{"formula": "Cs2CaCdI6", "sg": "P-3m1", "case": "(10-10) slab, 14.3 Å thick film", "xc": "DFT-HSE06", "electron affinity χ [eV]": 2.59}
{"formula": "Sc3NO3", "sg": "P21/m", "xc": "DFT-PBEsol", "hole effective mass (harmonic mean over directions) [m_e]": 1.153, "arithmetic mean of the Voigt and Reuss shear moduli [GPa]": 103.1, "modulus of elasticity (Hill average) [GPa]": 260.9, "Poisson's ratio (Hill)": 0.266, "longitudinal sound speed in the polycrystalline material [km/s]": 8.836}
{"formula": "YInI6", "case": "neutral iodine vacancy in a sheet, 32 atoms/cell", "xc": "DFT-r2SCAN", "remark": "doubtful", "calculated largest Eg near the Fermi energy [eV]": 1.492}
{"formula": "Rb2Pt3S4", "sg": "Fmmm", "case": "neutral hydrogen interstitial, 36-atom supercell, elemental reference states", "xc": "DFT (LDA)", "remark": "doubtful: it includes the strain energy of another functional's geometry", "E_f [eV]": 0.94}
{"formula": "Ba2Bi2S5", "sg": "C2/m", "case": "(110) slab, 9.7 Å thick film", "xc": "HISS+SOC", "electron affinity χ [eV]": 2.51}
{"formula": "Hf4AgPd3Cu4", "sg": "I4mm", "xc": "DFT-HSE06", "atomic volume [Å³/atom]": 16.3}
{"formula": "Mo2Co3Si4", "sg": "Imm2", "xc": "DFT-PBEsol", "electronic DOS in a window of about ±0.4 eV centered on the Fermi energy [states/eV per atom]": 0.678}
{"formula": "Sc6Zn5Sn", "sg": "Cmmm", "xc": "PET-MAD-S 1.6 (machine-learned potential)", "formation energy per atom [eV atom⁻¹]": -0.47}
{"formula": "Al2PAs", "sg": "P21/m", "xc": "DFT-HSE06", "atomic volume [Å³/atom]": 22.4}
{"formula": "LaRhGa", "sg": "P4/nmm", "case": "(100) slab, 10.7 Å thick film", "xc": "DFT-HSE06", "electronic DOS in a window of about ±0.2 eV centered on the Fermi energy [states/eV per atom]": 0.636}
{"formula": "In3Ga3STe5", "sg": "Cm", "xc": "rVV10", "atomic volume [Å³/atom]": 32.3}
{"formula": "Sr2GeTe4", "sg": "Ama2", "case": "iodine incorporated on the tellurium sublattice (site 3 of 3), 1 out of 16", "xc": "DFT-r2SCAN", "substitutional energy [eV]": -0.05}
{"formula": "In7GaSe8", "sg": "R3m", "case": "sheet, number of layers: 1", "xc": "HSE06+D3", "calculated bandgap [eV]": 2.35}
{"formula": "fluorite-type PtSn2", "sg": "Fm-3m", "case": "gallium incorporated on the platinum sublattice, 1 out of 8", "xc": "rev-vdW-DF2", "remark": "doubtful", "electronic DOS in a window of about ±0.4 eV centered on the Fermi energy [states/eV per atom]": 0.451}
{"formula": "TaW2SnS8", "case": "sheet", "xc": "DFT-PBEsol", "electronic DOS in a window of about ±0.4 eV centered on the Fermi energy [states/eV per atom]": 0.298}
{"formula": "Sn2Si5C", "sg": "Cm", "xc": "PET-OMAD-S (machine-learned potential)", "atomic volume [Å³/atom]": 20.0}